MoPd3 in P63/mmc | PET-OMAD-S (machine-learned potential) | incompressibility: 224 GPa
Re3MoSe2Te6 in P3m1 | SevenNet-0 (machine-learned potential) (remark: doubtful: it includes the strain energy of another functional's geometry) | formation enthalpy: -0.08 eV per atom
BaAgGa3 in I4mm, +0.8% biaxial strain in the (001) plane | HSE06 | lowest zone-center optical phonon frequency (negative if imaginary): 64.95 1/cm
GaBP2 in Cm | PBEsol | hole effective mass (harmonic mean over directions): 0.331 m_e | G_Hill: 86.13 GPa | E_VRH: 208.1 GPa | highest Gamma-point phonon wavenumber of the calculated cell: 738.4 1/cm | mixing enthalpy with respect to P63mc GaP and P63mc BP: 122.2 meV atom⁻¹ | Poisson's ratio (Hill): 0.208
ordered InP0.25As0.25Sb0.5 in R3m, at 1 GPa | r²SCAN | length of lattice vector a: 4.414 Å | unit-cell edge length c: 43.36 Å | mass per unit volume: 5.505 g/cm^3 | average nearest-neighbor distance ⟨d_NN⟩: 2.662 Å | minimum distance from In to its nearest neighbors: 2.557 Å | longest In–X distance (X = first-shell neighbor): 2.819 Å
VMnGa in I4mm, +0.75% uniaxial strain along [001] | LDA | lowest zone-center optical phonon frequency (negative if imaginary): 194.9 1/cm
L12 Pt3In in Pm-3m, +1.6% biaxial strain in the (111) plane | PET-OMAD-S (machine-learned potential) | E(ε) − E(0): 7.371 meV atom⁻¹ | avg. in-plane stress (+ = tension): 4.439 GPa
ordered Mg1.5Zn0.5GeO4 in R-3m | PBEsol | formation enthalpy: -2.19 eV per atom
InAl5As3Sb3 in P3m1, -1% biaxial strain in the (11-20) plane | PET-OMAD-S (machine-learned potential) | volume: 26.5 Å3/atom
antifluorite Be2Si | r²SCAN+D3(BJ) | volume: 12.1 Å3/atom
Ca2PtAuP2 in P-6m2, +1.5% biaxial strain in the (001) plane | r²SCAN | electronic density of states near the Fermi level (within about 0.2 eV): 0.230 states/eV per atom | E(ε) − E(0): 3.347 meV atom⁻¹ | avg. in-plane stress (+ = tension): 1.739 GPa
Na2SnZrS4 in P2/m, on the lattice of Na2SnZrSe4 | PET-OMAD-S (machine-learned potential) (remark: without LO-TO splitting) | maximum zone-center phonon frequency (no LO-TO splitting): 277 1/cm